Computed values

1. monoclinic FeCo6Al5 (C2/m), Cd_{Al} defect (site 3 of 3), 1 in 15: r2SCAN meta-GGA density of electronic states g(E) within roughly 0.4 eV on either side of the Fermi level 0.459 states/eV per atom, spin polarization near the Fermi level 14.65 %, cell spin magnetic moment 18.18 μB, maximum local spin moment 3.015 μB
2. monoclinic Mn2CrCo6Ge3 (C2/m): N12 density of electronic states g(E) within roughly 0.4 eV on either side of the Fermi level 0.603 states/eV per atom, spin polarization near the Fermi level 54.07 %, maximum local spin moment 2.978 μB